Formula  Method  Remark  Adsorption energy (negative if bound) [eV]  Formation energy (against Al(s), HF(g) and H2(g)) [eV]
AlF(ads) on Mo(110)  RPBE//rev-vdW-DF2  the same calculation in rev-vdW-DF2 missed its lab check  -2.29  -2.24